Simulation summary

amorphous InGaZnO4 cooled from the melt at 3 K/ps, H atom (neighbours Ga at 1.65 Å (which has 3 O), In at 2.02 Å (5 O); nearest O at 2.58 and 2.66 Å) at an O vacancy holding one H (charge +1; as H on metal; the missing O was bonded to 2 In and 1 Ga; nearest metals Ga at 1.9 Å, In at 2.0 Å, In at 2.4 Å, Ga at 3.3 Å and Zn at 3.4 Å) by LAK on r2SCAN geometries (remark: such values missed their lab check, which had only other elements; a learned potential made the glass) -> quadrupole coupling C_Q of ²H 0.067 MHz, field-gradient asymmetry η 0.34